According to r²SCAN, Y5Ir4Ge10 [P4/mbm] has a mean Bader charge (Y) of 1.72 e, a mean Bader charge (Ir) of -1.38 e and a mean Bader charge (Ge) of -0.31 e. At the r²SCAN level, Ag<sub>2</sub>FeLa<sub>6</sub> [P2<sub>1</sub>/c, No. 14] shows a mean Bader charge (La) of 0.81 e, a mean Bader charge (Fe) of -1.46 e and a mean Bader charge (Ag) of -1.69 e. At the r²SCAN level, Ce<sub>3</sub>In<sub>3</sub>NiPt<sub>2</sub> [P-62m, No. 189] shows a mean Bader charge (Ce) of 1.47 e, a mean Bader charge (Ni) of -0.78 e, a mean Bader charge (Pt) of -1.62 e and a mean Bader charge (In) of -0.13 e. At the r²SCAN level, CdLiNbO<sub>4</sub> [Cmcm, No. 63] shows a mean Bader charge (Li) of 0.90 e, a mean Bader charge (Cd) of 1.39 e, a mean Bader charge (Nb) of 2.67 e and a mean Bader charge (O) of -1.24 e. At the r²SCAN level, Sr2MgGa [P4/mmm] shows a mean Bader charge (Sr) of 1.21 e, a mean Bader charge (Mg) of -0.83 e and a mean Bader charge (Ga) of -1.58 e. At the r²SCAN level, Pd<sub>5</sub>Sn<sub>3</sub>Sr [Cmcm, No. 63] shows a mean Bader charge (Sr) of 1.46 e, a mean Bader charge (Pd) of -0.55 e and a mean Bader charge (Sn) of 0.42 e. According to r2SCAN+rVV10, H<sub>4</sub>K<sub>5</sub>NS<sub>17</sub>Sn<sub>5</sub>Zn<sub>4</sub> [I-4m2, No. 119] has a mean Bader charge (K) of 0.84 e, a mean Bader charge (Zn) of 0.93 e, a mean Bader charge (Sn) of 1.60 e, a mean Bader charge (N) of -1.11 e, a mean Bader charge (H) of 0.50 e and a mean Bader charge (S) of -0.99 e. According to r²SCAN, Ca<sub>2</sub>Cu<sub>2</sub>Zn [Immm, No. 71] has a mean Bader charge (Ca) of 1.30 e, a mean Bader charge (Cu) of -0.93 e and a mean Bader charge (Zn) of -0.74 e. According to r²SCAN, LaNi<sub>2</sub>P<sub>2</sub>Sc [P-3m1, No. 164] has a mean Bader charge (La) of 1.51 e, a mean Bader charge (Sc) of 1.66 e, a mean Bader charge (Ni) of -0.36 e and a mean Bader charge (P) of -1.23 e. At the r²SCAN level, Ir<sub>3</sub>La<sub>3</sub>Zn<sub>2</sub> [Cmcm, No. 63] shows a mean Bader charge (La) of 1.39 e, a mean Bader charge (Ir) of -1.49 e and a mean Bader charge (Zn) of 0.14 e. According to r2SCAN+rVV10, β-Bi<sub>2</sub>Pd has a mean Bader charge (Pd) of -0.44 e and a mean Bader charge (Bi) of 0.22 e. According to r2SCAN+rVV10, C<sub>12</sub>H<sub>13</sub>NO<sub>3</sub>S [P2<sub>1</sub>, No. 4] has a mean Bader charge (C) of 0.30 e, a mean Bader charge (H) of 0.09 e, a mean Bader charge (O) of -1.20 e, a mean Bader charge (N) of -1.32 e and a mean Bader charge (S) of 0.13 e.